When ZrNi<sub>6</sub>Al in P4/mmm (pressurized to 16 GPa) is calculated with EAM (force field), the atomic volume is 11.4 Å3/atom.
When Ga7P4As3 in R3m (on the lattice of Al7P4As3) is calculated with MS2, the calculated VBM–CBM gap is 1.48 eV.